DFT results

crystal & theory & remark & migration energy of the Co–vacancy pair on Ir sites along [1$\bar{1}$0] [eV] & migration energy of the Co–vacancy pair on Ir sites along [33$\bar{2}$] [eV] \\
\hline
grain-boundary diffusion of Co along the Σ11 (113)[1$\bar{1}$0] symmetric tilt boundary of fcc Ir & RPBE & the same calculation in r2SCAN missed its lab check & 1.23 & 2.24 \\